r²SCAN+rVV10 predicts that perovskite KTaO3 ((001) film at -3% biaxial strain, space group P4mm) (remark: not checked against measurements; functionals give different space groups) has a mean K–X distance (X = bonded atom) of 2.777 Å, a d_min of K bonds of 2.730 Å, an effective CN of K atoms of 11.6, a largest deviation of K from its ideal lattice site of 0.12 Å, a mean Ta–X distance (X = bonded atom) of 1.941 Å and a d_min of Ta bonds of 1.878 Å.